Calculated properties

According to HSE, the Hf-Y pair (Hf_Zr–Y_Zr) in monoclinic ZrO2 (remark: the host may rearrange around Y_Zr(+1)) has a binding energy of the complex for Hf_Zr (q = 0) + Y_Zr (q = +1) ⇌ (Hf_Zr–Y_Zr) (q = +1) (positive if bound) of 0.01 eV. According to HSE, the Sr-Sr pair (Sr_Hf–Sr_Hf) in ordered Hf0.5Zr0.5O2 (space group Pc) (alloy with ordered site occupancy) (remark: the host may rearrange around Sr_Hf–Sr_Hf(+1); a lower state of Sr_Hf–Sr_Hf(+1) may be missing; the host may rearrange around Sr_Hf(+2)) has a binding energy of the complex for Fermi level at the host's own trapped hole's level (positive if bound) of -0.09 eV. At the PBE0 level, the Li-Li pair (Li_Ga–Li_Ga) in monoclinic Ga2O3 (remark: the host may rearrange around Li_Ga–Li_Ga(+2)) shows a binding energy of the complex for Li_Ga (q = +1) + Li_Ga (q = +1) ⇌ (Li_Ga–Li_Ga) (q = +2) (positive if bound) of 1.78 eV. At the PBE0 level, Sn on Hf's site next to Y on Hf's site in monoclinic HfO2 (space group P21/c) (remark: the host may rearrange around Y_Hf(+1)) shows a binding energy of the complex for Sn_Hf (q = 0) + Y_Hf (q = +1) ⇌ (Sn_Hf–Y_Hf) (q = +1) (positive if bound) of 0.24 eV.